Simulation summary

1. CrRh$_{4}$ (I4/m, No. 87), -1% [100] uniaxial strain: DFT-r2SCAN (remark: without LO-TO splitting) highest-frequency Γ mode without LO–TO splitting 225 1/cm
2. LiRh2Ge (Fm-3m): DFT-PBEsol electron-phonon coupling constant λ 0.118, electron mean free path (EMFP) at 300 K 32.55 nm